Calculated properties

* MnCoAl₂ (P4/mmm, tetragonal): r2SCAN (remark: the magnetic order is undecided) net magnetic moment 0.64 μB/atom
* NiZnAsBr (Pm, monoclinic): r2SCAN+rVV10 volume 19.7 Å³/atom
* MgSi₂Se₅ (C222₁, orthorhombic): r2SCAN+rVV10 volume 25.1 Å³/atom
* ScSb₃S₆ (Pmn2₁, orthorhombic): r2SCAN+rVV10 net magnetic moment 0.00 μB/atom
* Rb₇Ag₈F₂₄ (Pm3̄m, cubic): r2SCAN density 4.94 g/cm³, energy above competing phases -1 meV/atom, cohesive energy 3.24 eV/atom, states at Fermi level 0.24 per eV per atom
* hexagonal MnNiGe (P63/mmc): r2SCAN largest atomic moment 3.76 μB, magnetisation 0.00 T, size of the spin polarisation at Fermi level 0.00 %, lead of parallel spins over the best other order -17.4 meV per magnetic atom
* Co₂VO₆ (P3̄1m, trigonal), double counting: fixed, bands: pbesol, kelvin: 600: PBEsol+DMFT at 600 K with a fixed double counting, paramagnetic paramagnet's gap by DMFT 0.0 eV, mass enhancement by DMFT 1.47, electronic heat capacity coefficient γ by DMFT, per formula unit 41.8 mJ/(mol K²), paramagnet's largest lasting local moment along one axis by DMFT 0.36 μB, largest instantaneous local moment along one axis by DMFT 1.52 μB
* NiFe₂O₄ (nickel ferrite) (I2₁2₁2₁, orthorhombic): r2SCAN+U density 5.29 g/cm³; vs experiment: NiFe2O4 (spinel, Fd-3m): density 5.24 g/cm³ (X-ray density)
* In₃P₂ (R3̄m, rhombohedral): r2SCAN+rVV10 formation energy -0.18 eV/atom
* Zr₂Co₂NiCuIn₂ (P4̄m2, tetragonal): r2SCAN energy above competing phases -5 meV/atom, states at Fermi level 0.33 per eV per atom
* BiAuSe₂ (010) (C2/m, monoclinic): r2SCAN+rVV10 surface energy 0.32 J/m2
* MnFe₃Al₈ (P4₂/mnm, tetragonal): r2SCAN shear modulus 114.8 GPa, Young's modulus 262 GPa
* Zr₂Mo₂Si (P1̄, triclinic): r2SCAN net magnetic moment 0.00 μB/atom
* wurtzite LiF (P63mc), (10-10) surface: r2SCAN surface energy 0.57 J/m2; vs experiment: LiF (Fm-3m): surface energy 0.34 J/m² (single crystal, solid-vapour)
* Sc2GaN3 (Pmn21): r2SCAN net magnetic moment 0.00 μB/atom
* Zn₅Fe₂O₈ (R3m, rhombohedral): r2SCAN+U computed least direct gap 1.72 eV
* Li22Cu4O13 (C2/m): HSE06 computed least direct gap 3.33 eV
* α-nickel(II) sulfide, double counting: fixed, bands: r2scan, kelvin: 600: r2SCAN+DMFT at 600 K with a fixed double counting magnetic ions' share of the states at the poorer edge of the gap by DMFT, taken as 0 if there is no gap or a wide band sets it 0.00 %
* NbGe₂ (niobium digermanide) (Cmcm, orthorhombic), no spin: r2SCAN formation energy -0.18 eV/atom; vs experiment: NbGe2 (P6222): formation enthalpy -20.8 kcal/mol (298 K)
* Mg3NbO5 (C2/m): r2SCAN density 4.32 g/cm³, energy above competing phases 54 meV/atom, cohesive energy 5.75 eV/atom
* ZnInAlAs2Te (Cm), light: sun, lifetime: 1, gap: HSE06, bands: semilocal: AMSET (on r2SCAN's bands) mobility of electrons in the cell 1476.1 cm²/(V s), mobility of holes in the cell 136.5 cm²/(V s)
* GaHfO₂(BO₃) (Cc, monoclinic): r2SCAN computed least direct gap 5.40 eV
* Sc₃B₄C (011̄8) (R3̄m, rhombohedral): r2SCAN work function 3.70 eV
* BiIn₃Te₆ (P2₁/m, monoclinic): r2SCAN net magnetic moment 0.00 μB/atom